First-principles data

- GaAl2As3 [I-4m2], -2% biaxial strain in the (001) plane: DFT (PBE) strain perpendicular to the (001) plane 1.800 %
- Sc4InN5 [I4/mmm]: DFT (PBEsol) lattice parameter along the a axis 3.185 angstrom, c lattice constant 22.66 angstrom, density 5.269 g cm⁻³, mean nearest-neighbor separation 2.222 angstrom, shortest Sc–neighbor distance in the first coordination shell 2.197 angstrom, d_max from Sc to its first coordination shell 2.312 angstrom
- GaP [P6_3mc], in the InP lattice: r2SCAN+D3(BJ) bulk modulus K 26 GPa; vs expt.: unstrained GaP (zincblende, F-43m): bulk modulus = 88 GPa
- InS [Fm-3m]: PBE+D3(BJ) (remark: doubtful) energy relative to the P63/mmc phase 54.09 meV atom⁻¹